Calculated properties

With r2SCAN meta-GGA, we obtain for YZr2Zn3 [P4/mmm, tetragonal] a distance between the nearest zirconium and zinc atoms of 2.87 Å and a distance between the nearest yttrium and zinc atoms of 3.06 Å.